Computed values

HSE06+D3(BJ) predicts that an O dangling bond (backed by two Hf) with F in place of the O near the interface of amorphous HfO2 on monolayer WSe2 (1.5 Å into the amorphous HfO2 from interface 1) (remark: one site in one model; not checked against measurements) has a passivation reaction energy (negative if exothermic) exchanging atoms with F2 molecules and O2 molecules (Fermi level at mid-gap of monolayer WSe2) of -1.41 eV.